Calculated properties

ωB97M-V/C-PCM//B3LYP-D4 predicts that the aqueous-phase scission of the Si-C linkage by HF in the Si(OH)$_{3}$-CH$_{3}$ cluster representing a low-κ SiCOH dielectric (associative path, 1 extra explicit water, 1 M etchant) (remark: this method missed its lab check) has a Gibbs free energy of the reactant complex relative to the separated reactants at 25 °C of 19.2 kJ mol⁻¹, a Gibbs free energy of the first transition state (Si-F bond formation) relative to the separated reactants at 25 °C of 198.8 kJ mol⁻¹, a Gibbs free energy of the intermediate (adduct) relative to the separated reactants at 25 °C of 179.6 kJ mol⁻¹, a free energy of the second transition state (Si–C bond breaking and hydrogen transfer) relative to the isolated reactants at 25 °C of 177.2 kJ mol⁻¹ and a Gibbs free energy of the product complex relative to the separated reactants at 25 °C of -92.1 kJ mol⁻¹.
ωB97M-V//ωB97X-D3(BJ) gives gaseous TaCl3(OiPr)2 (name: trichlorodiisopropoxotantalum) a Ta(5d) character of the attached electron's orbital at the anion's equilibrium geometry of 70 %, a Cl(3p) character of the attached electron's orbital at the anion's equilibrium geometry of 20 %, a contribution from outside the free atoms' occupied shells to the extra electron's orbital in the optimised anion of 8 % and an RMS orbital radius of the additional electron in the relaxed negative ion of 1.7 Å.
RPBE//rev-vdW-DF2 gives the reaction Sc(acac)3* → Sc(acac)2* + acac* on Al/Sc-terminated Al3Sc(111) precovered with 2.5 CH3CH(CH2)CH3 per nm² (2.03 nm² cell, acac: acetylacetonate) (remark: the layer rearranges into a higher form than its reference, and a lower one may exist; no saddle, and the path may rise further) an E$_{max}$(proposed path) − E(gas-phase reactant) of 4.53 eV.
DD-r²SCAN predicts that a vacancy–vacancy defect pair (VF–VF) in cubic CaF$_{2}$ (space group Fm$\bar{3}$m) (lowest-energy configuration for each charge state) (remark: not checked against measurements) has a relaxation volume of the defect with charge +1, electron chemical potential at the VBM of 2.1 Å³ and a ΔV$_{rel}$ (q = +1, E$_{F}$ = E$_{C}$) of 13.4 Å³.